* initially bare cubic TaN(100), then modified (N replaced by O: 5.2 per nm²), recoil ejection of N from the surface, outward normal impulse on the nitrogen atom, bound to the surface via 4 tantalum neighbors and recessed 2.38 Å from the highest atom, recoil energy 11.41 eV, one trajectory in a 0.77 nm² cell at 0 K: r²SCAN molecular dynamics force on nitrogen directed back towards the surface at 4.39 fs 4.30 eV/Å, force on nitrogen directed back towards the surface at 9.15 fs 4.46 eV/Å, force on nitrogen directed back towards the surface at 14.41 fs 5.35 eV/Å, force on nitrogen directed back towards the surface at 20.74 fs 3.95 eV/Å, force on nitrogen directed back towards the surface at 30.18 fs 1.30 eV/Å, force on nitrogen directed back towards the surface at 42.77 fs 0.64 eV/Å